DFT results

SeZn, chlorine–chlorine defect pair (Cl_Se–Cl_Se) | r2SCAN (remark: the host may rearrange around Cl_Se–Cl_Se(0)) | E(0/2+) - E_VBM: 1.61 eV
Al₂Bi₂Ga₂O₉(1 0 0) slab in Pbam, outermost layer Bi, subsurface Ga, from the bulk band edges | HSE06 | valence band maximum below the vacuum level: 5.56 eV
GdH₂IO₂ in P2₁/m | r²SCAN+rVV10 | electron affinity (EA) of a single layer: 3.49 eV | monolayer thickness excluding van der Waals radii: 6.17 Å | stacking period per layer in the parent crystal: 7.02 Å | shortest distance between atoms in adjacent layers: 2.85 Å
Al₃Dy₂Si₂(0 0 1) slab in C2/m, outermost layer Si, subsurface Dy | r2SCAN | outward relaxation of surface Si atoms relative to the slab center: 0.08 Å
Ga₃Ru in P4₂/mnm, carbon dopant on a gallium site, site 4c at 0 0.5 0 | r²SCAN with HSE06 band edges (remark: further charges may be stable) | E(0/+) - E_VBM: 0.79 eV | E_CBM - E(0/+): 0.01 eV
VWMo2 in Fm-3m, (110) surface, ending in VWMo2 over VWMo2 | r2SCAN | average surface stress (fxx + fyy)/2 (positive in tension): 3.7 N/m
AlPt₂Sr(101̄1) slab in R3̄m, outermost layer Sr, subsurface Pt and, on the other side, outermost layer Pt, subsurface Sr | r2SCAN | surface energy γ̄ (mean of top and bottom surfaces): 1.22 J m-2 | average of the principal surface stresses (mean of both faces, tension positive): 1.9 N/m
alpha-quartz SiO2 in P3221, Zr on Si's site next to interstitial K | HSE06 | net spin moment at charge +1: 0 Bohr magnetons
CsSeCN in Pnma, (100) surface, ending in Se over C (out of CsC), N, Cs (out of CsC) and Se | r²SCAN+rVV10 | γ_surf: 0.35 J m-2
monoclinic O₂Zr in P2₁/c, magnesium–scandium defect pair (Mg_Zr–Sc_Zr) | r2SCAN | complex binding energy ((Mg_Zr-Sc_Zr) (q = -1) formed from Mg_Zr (q = 0) + Sc_Zr (q = -1), energy released on pairing): 0.24 eV | complex binding energy ((Mg_Zr-Sc_Zr) (q = -3) formed from Mg_Zr (q = -2) + Sc_Zr (q = -1), energy released on pairing): -0.30 eV
orthorhombic ZnSiN2 in Pna21, N on Zn's site | r²SCAN with HSE06 band edges | zero-phonon line for electron capture in charge state 0: 2.62 eV | relaxation energy E_rel (electron capture, initial charge 0): 3.20 eV | mean energy of the phonons coupled to electron capture by a center of charge 0: 21 meV | lower limit on the Huang–Rhys factor for electron capture by a center of charge 0: 153.1 | classical electron capture barrier for charge state 0: 0.03 eV
CuGdO₂(101̄2) slab in P6₃/mmc, outermost layer a half-occupied layer of O, subsurface a half-occupied layer of O and CuO, from the bulk band edges | r2SCAN | valence band maximum below the vacuum level: 4.99 eV
AsTe in Fm-3m, (110) surface, ending in half a plane of AsTe over AsTe | r²SCAN+rVV10 | average surface stress (fxx + fyy)/2 (positive in tension): 0.5 N/m
MgO₆Ta₂ in Pbcn, vacancy on the oxygen sublattice, site 8d at 0.08 0.12 0.59, in the growth that favours it most | r²SCAN with HSE06 band edges | formation energy E_f of the defect with charge +2 for a Fermi level at the top of the valence band: -5.76 eV | formation energy E_f of the defect with charge +1 for a Fermi level at the top of the valence band: -1.81 eV | formation energy E_f of the defect with charge 0 for a Fermi level at the top of the valence band: 2.61 eV | formation energy E_f of the defect with charge -1 for a Fermi level at the top of the valence band: 7.89 eV | formation energy E_f of the defect with charge -2 for a Fermi level at the top of the valence band: 14.19 eV
GeO₄Sn in Cmmm, fluorine dopant on an oxygen site, site 4i at 0 0.32 0 | HSE06 | E(0/+) - E_VBM: 2.95 eV | E_CBM - E(0/+): 0.02 eV
kyanite (Al₂O₅Si), vanadium dopant on an aluminum site, site 2i at 0.45 0.7 0.7 | r²SCAN with HSE06 band edges | number of unpaired electrons per defect of charge +2: 0.00 | number of unpaired electrons per defect of charge +1: 1 | number of unpaired electrons per defect of charge 0: 2 | number of unpaired electrons per defect of charge -1: 3
B₁₃C₂Li in Imma, small hole polaron | r2SCAN (remark: no self-trapped carrier was found) | EST: 0.00 eV
Zn3In2Se6 in R3, N on Se's site, site 3a at 0 0 0.3, in the growth that favours it most | r²SCAN+rVV10 with HSE06 band edges (remark: further charges may be stable) | energy of defect formation with the Fermi level at the gap centre: 2.54 eV
Bi₂O₁₃P₄(0 0 1) slab in C2/c, outermost layer BiO, subsurface 2 O | r2SCAN | outward relaxation of surface O atoms relative to the slab center: -0.06 Å | outward relaxation of surface Bi atoms relative to the slab center: -0.18 Å
GaInO₄Zn in P2/m, nitrogen–vacancy defect pair (N_O–V_O), an ordered alloy | r2SCAN (remark: N_O–v_O(+6) may not be converged) | metastable E(5+/6+) - E_VBM: -0.35 eV
C₇H₅LaO₇S(1 0 0) slab in P1̄, outermost layer H (out of 4 H), subsurface H, O, O, O, C, 3 H (out of 4 H) and LaO, from the bulk band edges | r²SCAN+rVV10 | E_vac − E_CBM: 2.98 eV
tetragonal BaO₃Ti in P4mm, sulfur dopant on an oxygen site, site 1b at 0.5 0.5 0.04 | r²SCAN with HSE06 band edges (remark: By its imaginary polar vibration the perfect crystal would distort at 0 K, and these numbers are for the undistorted form) | E(0/2+) - E_VBM: 1.25 eV | E_CBM - E(0/2+): 2.06 eV
geversite (PtSb₂), neutral vacancy on the antimony sublattice, Sb-rich | r2SCAN | E_form: 3.00 eV
Ag₂Al₂S₃Se in C2, vanadium dopant on an aluminum site | DD-RSH-CAM | E(0/+) - E_VBM: 0.18 eV | E_CBM - E(0/+): 3.39 eV | E(−/0) - E_VBM: 2.33 eV | E_CBM - E(−/0): 1.24 eV